Calculated properties

r²SCAN+rVV10 run on trimethyl(pyrrolidino)silane adsorbed on Co(0001), with a full layer of H in fcc hollows, molecularly adsorbed at 1.19 per nm² finished: net Bader charge of the adsorbate = 0.01 e, work function shift upon adsorption = -0.44 eV, size of the Hirshfeld-partitioned spin moment on the adsorbed species = 0.01 μB
RPBE run on Σ57 [1-10] symmetric tilt grain boundary on the (774) plane of body-centred cubic Mo (remark: the same calculation in r2SCAN missed its lab check) finished: grain boundary energy = 1.965 J/m2
RPBE at r²SCAN's lattice run on diamond cubic Si (Fd-3m), B on Si's site next to interstitial O, charge -1, C1 but nearly Cs symmetry, local vibrational mode: the 3rd highest of 5 finished: harmonic wavenumber for a supercell of 64 lattice sites with single-k-point sampling = 647 cm^-1
transition-state theory on rev-vdW-DF2//r²SCAN+rVV10 run on amorphous SiO2 with 4.1 OH/nm², reaction MoF6 → MoF5* + F* at a full inhibitor layer of (dimethylamino)trimethylsilane (bound by SiMe3(NMe2) + H* → SiC3H9* + C2H7N; 2.8 per nm²), in-plane cell area 1.45 nm², pressure of the gas 10 Pa (remark: not checked against measurements; from a constrained structure, not a true saddle; includes a rearrangement of the surface; one patch of a glass that a learned potential made; the product can fall back, so it assumes a further step that takes 1 s; the slab has a lower form; with estimated vibrations) finished: log10 of the net rate per site in s⁻¹ at 250 °C, ignoring competing reactions = -18.5, log10 of the net rate per site in s⁻¹ at 400 °C, ignoring competing reactions = -17.1, log10 of the net rate per site in s⁻¹ at 550 °C, ignoring competing reactions = -16.2
r²SCAN with half a core hole run on amorphous form of InGaZnO4, O atom (of a hydroxyl; neighbours Ga at 1.92 Å (which has 4 O), In at 2.21 Å (6 O), Zn at 2.29 Å (5 O); H at 0.982 Å; 0.98 Å from the defect) at interstitial H (charge +1; as a hydroxyl; nearest metals Zn at 2.2 Å, Ga at 2.3 Å, In at 2.4 Å, In at 2.6 Å and Zn at 2.7 Å), 1 eV smearing, energy calibration from the experimental ZnO peak position (remark: such values missed their lab check; a learned potential made the glass) finished: E_onset (O K-edge, σ = 0.25 Mb) = 534.05 eV, centre of gravity of the oxygen K-edge X-ray absorption spectrum over 528–548 eV = 540.09 eV, O K-edge XAS peak position (1st of 2 peaks) = 536.6 eV, position of the 2nd of 2 oxygen K-edge absorption peaks = 540.2 eV
ωB97M-V//ωB97X-D3(BJ) run on gas-phase dissociation Zn(OEt)2⁻ → Zn(OEt) + OEt⁻ (remark: not checked against measurements) finished: D(0 K) = 2.37 eV
ωB97M-V//ωB97X-D3(BJ) run on gaseous Zr(NCO)4, name: tetrakis(isocyanato)zirconium finished: Zr 4d weight in the excess-electron MO of the relaxed anion = 71 %, Zr 5s weight in the excess-electron MO of the relaxed anion = 9 %, C 2p weight in the excess-electron MO of the relaxed anion = 8 %, O 2p weight in the excess-electron MO of the relaxed anion = 5 %, r.m.s. radius of the attached electron's orbital in the geometry-optimised anion = 1.9 Å
DFT-r2SCAN run on B-Ta2O5 (C2/c, monoclinic), vanadium-for-Ta substitution (remark: this charge state isn't settled) finished: shortest V–O bond length, q = +2 = 1.67 Å, V off-site displacement, q = +2 = 0.22 Å